Simulation summary

Calculations on LaBiMn4O12 (space group P-31m) (temperature: 300) with HSE06 (remark: without scattering by spins) yield a BTE-calculated κ_latt in the direction of easiest heat flow at room temperature (DFT-HSE06) of 11.01 W/m·K, a κ_L,avg (300 K, isotopically pure, BTE, HSE06) of 9.04 W/m·K, a 300 K lattice thermal conductivity (LTC) along a from the Peierls–Boltzmann equation using HSE06 of 11.01 W/m·K, a b-axis lattice thermal conductivity at room temperature (HSE06, phonon BTE) of 11.01 W/m·K and a BTE-predicted c-direction phonon thermal conductivity κ_ph at room temperature in HSE06 of 5.08 W/m·K.